Simulation summary

1. ZrTiVSe₆ (space group Cm): LDA (remark: doubtful: it includes the strain energy of another functional's geometry) alloy formation enthalpy from the C2/m parent compounds Ti₂VSe₆ and Zr₂VSe₆ 9.135 meV atom⁻¹